C10H14O4 (C2) was studied in r2SCAN+rVV10, where its mean Bader charge (C) equals 0.39 e, its mean Bader charge (H) equals 0.04 e and its mean Bader charge (O) equals -1.12 e.

Within DFT (r2SCAN), Hf2WMn3 (R-3m) is found to have a mean Bader charge (Hf) of 1.34 e, a mean Bader charge (W) of -1.04 e and a mean Bader charge (Mn) of -0.55 e.

Within r2SCAN+rVV10, NaGdTe4 (P4/nbm) is found to have a mean Bader charge (Na) of 0.86 e, a mean Bader charge (Gd) of 1.70 e and a mean Bader charge (Te) of -0.64 e.

RbNaHg4 (P6/mmm) was studied in DFT (r2SCAN), where its mean Bader charge (Rb) equals 0.76 e, its mean Bader charge (Na) equals 0.81 e and its mean Bader charge (Hg) equals -0.39 e.

GaAuRhLa2 (P21/m) was studied in DFT (r2SCAN), where its mean Bader charge (La) equals 1.40 e, its mean Bader charge (Rh) equals -1.30 e, its mean Bader charge (Au) equals -1.48 e and its mean Bader charge (Ga) equals -0.02 e.

Within DFT (r2SCAN), Ga2MnNb6 (P-62m) is found to have a mean Bader charge (Nb) of 0.57 e, a mean Bader charge (Mn) of -1.13 e and a mean Bader charge (Ga) of -1.14 e.

Cu9ZnAl2 (P4/mmm) was studied in DFT (r2SCAN), where its mean Bader charge (Cu) equals -0.38 e, its mean Bader charge (Zn) equals 0.22 e and its mean Bader charge (Al) equals 1.62 e.

GaCd2AgSe4 (Pm) was studied in r2SCAN+rVV10, where its mean Bader charge (Ag) equals 0.31 e, its mean Bader charge (Cd) equals 0.80 e, its mean Bader charge (Ga) equals 1.07 e and its mean Bader charge (Se) equals -0.75 e.

Within r2SCAN+rVV10, Ca5P3 (I4/mcm) is found to have a mean Bader charge (Ca) of 1.34 e and a mean Bader charge (P) of -2.09 e.

Within DFT (r2SCAN), Al2Ru3Mn (Cmmm) is found to have a mean Bader charge (Mn) of 0.72 e, a mean Bader charge (Ru) of -1.59 e and a mean Bader charge (Al) of 2.03 e.

Sn4Te3S (R-3m) was studied in r2SCAN+rVV10, where its mean Bader charge (Sn) equals 0.78 e, its mean Bader charge (Te) equals -0.69 e and its mean Bader charge (S) equals -1.02 e.

Sn2FeO2Cl2 (C2/m) was studied in r2SCAN+U+rVV10, where its mean Bader charge (Fe) equals 1.39 e, its mean Bader charge (Sn) equals 1.39 e, its mean Bader charge (O) equals -1.34 e and its mean Bader charge (Cl) equals -0.74 e.

Sc4SeS2 (R-3m) was studied in DFT (r2SCAN), where its mean Bader charge (Sc) equals 1.23 e, its mean Bader charge (Se) equals -1.44 e and its mean Bader charge (S) equals -1.74 e.

Within DFT (r2SCAN), Al7Cu5Hf (Imm2) is found to have a mean Bader charge (Hf) of 1.25 e, a mean Bader charge (Cu) of -1.44 e and a mean Bader charge (Al) of 0.85 e.

Within DFT (r2SCAN), PbScO2F (P4mm) is found to have a mean Bader charge (Pb) of 1.36 e, a mean Bader charge (Sc) of 2.13 e, a mean Bader charge (O) of -1.33 e and a mean Bader charge (F) of -0.83 e.

Within r2SCAN+rVV10, Au2Sr5N2 (C2/m) is found to have a mean Bader charge (Sr) of 1.28 e, a mean Bader charge (Au) of -1.25 e and a mean Bader charge (N) of -1.95 e.